Computed values

| Crystal | Space group | Theory | Result | experiment |
|---|---|---|---|---|
| BaZnTi2N4 | Pmma | r2SCAN | density 4.99 g/cm³; energy above competing phases 151 meV/atom; cohesive energy 5.15 eV/atom | - |
| triclinic NiSc₂SbO₆ | P1̄ | r²SCAN+U+rVV10 | density 4.93 g/cm³; energy above competing phases 52 meV/atom | - |
| monoclinic Na₂CoSn₅ intermetallic | C2 | PBEsol | density 5.80 g/cm³; energy above competing phases 136 meV/atom; states at Fermi level 0.46 per eV per atom | - |
| tetragonal LaAgSb₂O₅ | P4/mbm | r²SCAN+rVV10 | density 7.09 g/cm³; energy above competing phases 295 meV/atom; cohesive energy 4.77 eV/atom | - |
| MgGe2Se5 | P21 | r²SCAN+rVV10 | density 4.57 g/cm³; energy above competing phases 53 meV/atom; cohesive energy 3.48 eV/atom | - |
| monoclinic Ta₂SnAs₃ (tantalum tin arsenide) | Cm | r²SCAN+rVV10 | density 10.23 g/cm³; cohesive energy 5.28 eV/atom; states at Fermi level 0.299 per eV per atom | - |
| rhombohedral CoNi₂P₂ (cobalt nickel phosphide) | R3̄m | r²SCAN+rVV10 | density 6.57 g/cm³; cohesive energy 4.79 eV/atom; states at Fermi level 0.593 per eV per atom | - |
| monoclinic P₂O₅ | C2 | r2SCAN | density 2.71 g/cm³; energy above competing phases 40 meV/atom; cohesive energy 5.05 eV/atom | P4O10 (phase not stated): density = 2300 kg/m³ (298 K), cohesive energy = 6734.3 kJ/mol (enthalpy of atomisation at 298.15 K) |
| monoclinic LaAl(BO₃)₂ | C2/c | r²SCAN+rVV10 | density 4.05 g/cm³; cohesive energy 6.93 eV/atom | - |
| monoclinic Al₂CO₅ | P2 | r²SCAN+rVV10 | density 2.92 g/cm³; energy above competing phases 64 meV/atom; cohesive energy 6.24 eV/atom | - |
| rhombohedral BaTh₃ON₄ | R3m | r2SCAN | density 9.29 g/cm³; energy above competing phases 27 meV/atom; cohesive energy 6.67 eV/atom | - |
| monoclinic V₃O₅ (vanadium oxide) | Cc | r²SCAN+U | density 4.69 g/cm³ | V3O5 (P2/c): density = 4.73 g/cm³ |
| Ta24Os5Au3 | Im-3 | r2SCAN | density 17.74 g/cm³; energy above competing phases -5 meV/atom; cohesive energy 7.84 eV/atom; states at Fermi level 0.45 per eV per atom | - |
| monoclinic MgMn₂Pd₃ intermetallic | P2/m | r2SCAN | density 8.34 g/cm³; energy above competing phases 9 meV/atom; cohesive energy 4.00 eV/atom; states at Fermi level 0.18 per eV per atom | - |
| Zr6Ta2NbC2N7 | R-3m | r2SCAN | density 8.88 g/cm³; energy above competing phases 45 meV/atom; cohesive energy 7.41 eV/atom; states at Fermi level 0.23 per eV per atom | - |
| monoclinic Sr₂ZrSe₄ (strontium zirconium selenide) | P2/c | r2SCAN | density 4.81 g/cm³; energy above competing phases 35 meV/atom; cohesive energy 4.77 eV/atom | - |